Ca2InIr2Sn3(010) (space group Cm, no. 8) (slab thickness = 10.8 Å) was studied in SOGGA (remark: doubtful: it includes the strain energy of another functional's geometry), where its surface energy σ equals 1.31 J/m^2.
AgMnSe2(11-20) (space group P-3m1, no. 164) (slab thickness = 7.5 Å) was studied in CHGNet 0.3.0 (machine-learned potential), where its surface energy σ equals 0.12 J/m^2.
The (100) surface of Sr2TiO3F2 (space group P4/nmm) (5.6 Å film) was studied in SevenNet-l3i5 (machine-learned potential), where its surface energy σ equals 0.66 J/m^2.
Within HSE, Si2WZr2(100) (space group P4/mbm, no. 127) (slab thickness = 6.7 Å) (remark: doubtful: it includes the strain energy of another functional's geometry) is found to have a surface energy σ of 2.82 J/m^2.
GaNTi2 MAX phase(10-10) (slab thickness = 12.9 Å) was studied in r²SCAN, where its surface energy σ equals 2.70 J/m^2.
Within HSE, BiLaY(100) (space group P4/nmm, no. 129) (slab thickness = 9.2 Å) (remark: doubtful: it includes the strain energy of another functional's geometry) is found to have a surface energy σ of 0.94 J/m^2.
BiFeO6Pb2(010) (space group C2/m, no. 12) (slab thickness = 8.5 Å) was studied in LDA (remark: not the ground state; doubtful: it includes the strain energy of another functional's geometry), where its surface energy σ equals 1.25 J/m^2.
Within AM05, Mo3Ta2(0001) (space group R-3m, no. 166) (slab thickness = 18.5 Å) (remark: doubtful: it includes the strain energy of another functional's geometry) is found to have a surface energy σ of 3.81 J/m^2.
Within LDA, AlPb2Ti5(101) (space group I4/mcm, no. 140) (slab thickness = 11.6 Å) (remark: doubtful: it includes the strain energy of another functional's geometry) is found to have a surface energy σ of 1.83 J/m^2.
Within r²SCAN, the (100) surface of Mg2HgZn2Te5 (space group Imm2) (4.4 Å film) is found to have a surface energy σ of 0.25 J/m^2.
Within HSE, the (010) surface of CsVSSe2 (space group P-1) (19.7 Å film) (remark: doubtful: the reference from which the result counts may be unsound) is found to have a surface energy σ of 0.06 J/m^2.
Within r²SCAN, the (010) surface of SrPb4Se5 (space group Immm) (12.2 Å film) is found to have a surface energy σ of 0.25 J/m^2.
The (11-20) surface of PbCd2STe2 (space group P3m1) (7.0 Å film) was studied in HSE, where its surface energy σ equals 0.20 J/m^2.
HgSeTe4Zn4(11-20) (space group R3m, no. 160) (slab thickness = 8.6 Å) was studied in Stillinger-Weber (force field), where its surface energy σ equals 0.64 J/m^2.
The (101) surface of Sr2Sb2Te (space group I4/mmm) (8.3 Å film) was studied in r²SCAN, where its surface energy σ equals 0.37 J/m^2.
Within r²SCAN, the (111) surface of K2NiF6 (space group Fm-3m) (14.0 Å film) is found to have a surface energy σ of 0.16 J/m^2.